Simulation summary

Calculations on HNMe2 adsorbed on Ge(100)-(2×1), with one Cl on each dimer atom (coverage 0.78 per nm², intact) with r2SCAN+rVV10 yield a d_min(N_ads-Ge_surf) of 2.09 angstrom, a shortest H···Cl hydrogen-bond distance (adsorbate N-H donor) of 2.41 angstrom, a largest change in C–N bond distance upon adsorption of 0.030 angstrom, a largest change in C–H bond distance upon adsorption of -0.012 angstrom and a largest change in N–H bond distance upon adsorption of 0.012 angstrom.